compound	space group	case	theory	remark	result
alpha-Al2O3	R-3c	Fe on Al's site, net spin 3 μB at charge +2 and 2 μB at charge +1	DD-r2SCAN	such values missed their lab check	spectral width of the emission at T = 0 K (e⁻ capture, initial q = +2) 0.67 eV
Cl-terminated Si(100)-(2×1) (one Cl per dimer atom)	-	O atom (bonded to Ru, and to Si of the surface; one of 2 alike) of intact adsorbed RuO4, surface coverage 0.85 nm⁻²	r2SCAN ΔSCF on r2SCAN+rVV10 geometries	not checked against measurements; at best metastable, as a reacted form is lower; a bond of the surface opens	O 1s BE shift, initial-state part (reference: O bonded to Ru in gas-phase RuO4) -1.16 eV
amorphous HfO2 with 6.7 OH per 100 Å² of surface	-	reaction O-[C6H11]* + Ru(EtCp)2 → O-Ru(EtCp)* + [C6H11]EtCp (Ru(EtCp)2 = bis(ethylcyclopentadienyl)ruthenium) at a full inhibitor layer of 3-hexyne (bound by hexyne + H* → C6H11*; 2.5 per nm²), less one molecule per cell,, supercell area of 1.19 nm²	HSE06-D3(BJ)//r2SCAN+rVV10	not checked against measurements; one patch of a glass that a learned potential made	apparent activation energy relative to the separated reactants 2.72 eV; reaction energy to the adsorbed products, relative to the separated reactants 1.81 eV; reaction energy to the fully separated products, referenced to the separated reactants 2.84 eV
clean Mo(110) surface	-	MoO2Cl2 adsorbed on a full inhibitor layer of HCOOH (bound by HCOOH → CHO2* + ½ H2; 7.2 per nm²), less one molecule per cell,, supercell area of 1.54 nm²	optB88-vdW//r2SCAN+rVV10	not checked against measurements	adsorption energy for molecular (undissociated) adsorption, negative if favourable -1.92 eV
monoclinic ZrO2	P21/c	S on O's site, on the O site with 3 Zr neighbours at a mean 2.09 Å, net spin 1 μB at charge +3 and 0 μB at charge +2, in a metastable form at charge +2	DD-r2SCAN	it has rearranged away from the named sites; one charge is never the lowest (negative U); the host also self-traps holes; such barriers missed their lab check, and real ones can be far lower	classical barrier for hole capture at charge state +2 (configuration-coordinate diagram) 0.04 eV; Marcus-theory energy barrier to hole capture, initial charge +2 0.02 eV
monoclinic YAl3N4	Cm	C_i, atomically ordered alloy, each species in equilibrium with its pure elemental phase	rev-vdW-DF2 with HSE06 band edges	a lower state may be missing; not checked against measurements	formation energy (EF = Eg/2) 2.70 eV; thermodynamically stable charge state at EF = E_VBM + Eg/2 2 e
amorphous oxide with a metal composition of In:Ga:Zn = 5:1:6	-	O atom (bonded to 2 In and 1 Ga; 3.94 Å from the defect) at an O vacancy holding one H (charge -1; as H on metal; the missing O was bonded to 2 In and 2 Zn; nearest metals Zn at 1.8 Å, In at 2.0 Å, Zn at 2.3 Å, In at 2.7 Å and In at 3.7 Å)	HSE06 on r2SCAN geometries	such values missed their lab check; a learned potential made the glass; it may ionize in a larger cell; metals trap two of the electrons, and in HSE06 such forms are almost never as stable as charge +1	¹⁷O QCC (C_Q) 3.58 MHz
the gas-phase dissociative ionization e⁻ + SbH2(SMe) → SbH(SMe)⁺ + H + 2 e⁻	-	-	CCSD(T)//ωB97X-D3(BJ)	not checked against measurements	minimum energy thermochemically required for the reaction at 0 K 10.04 eV
GaN	P63mc	inversion domain boundary of the type IDB* on (10-10), under 3% compressive strain along the plane's normal, counting the work against that constant stress, repeated every 30 Å	HSE06 on r2SCAN geometries	not checked against measurements; a shift away from the gap comes only from the repetition	calculated narrowing of the energy gap Eg -0.025 eV; valence band edge shift with respect to the perfect crystal -0.009 eV; ΔEc relative to the perfect crystal (positive = higher in energy) 0.016 eV
reaction Ru(EtCp)(dmpd)* → Ru(dmpd)* + (EtCp)* on Ru(0001) precovered with 5.0 H per nm²	-	1.59 nm² cell, dmpd: 2,4-dimethylpentadienyl	harmonic transition-state theory on r2SCAN+rVV10//rev-vdW-DF2	the same calculation in rev-vdW-DF2 missed its lab check on clean surfaces' barriers; the search may have missed a lower arrangement of the layer; DFT didn't follow the whole path; the saddle is mainly another motion than the bond's breaking; may be too fast, as any rise to the separated fragments isn't counted	log10 of the rate constant of the forward reaction in s⁻¹ at 200 °C 2.9; log10 of the rate constant of the forward reaction in s⁻¹ at 300 °C 4.7; log10 of the rate constant of the forward reaction in s⁻¹ at 400 °C 6.0
quartz (SiO2)	P3221	(B_Si + H_i) complex, charge +1, spin 1/2, about C1 symmetry, nucleus: O with 2 Si at 1.60 to 1.64 Å, 2.63 Å from the atom with the most spin	DFT-HSE06	HSE06, which gave the structure, may spread the hole too far	¹⁷O HFC principal value Aii (lowest in magnitude) -2.31 MHz; intermediate-magnitude principal value of the ¹⁷O hyperfine tensor -2.41 MHz; ¹⁷O HFC principal value Aii (greatest in magnitude) -23.8 MHz; core-polarization contribution to the ¹⁷O isotropic hyperfine coupling constant 5.69 MHz
cubic Rh	Fm-3m	one phosphorus atom captured by a single vacancy, P in 12-fold Rh coordination	DFT-r2SCAN	rough, from a coarse k-mesh	defect relaxation volume -1.9 Å³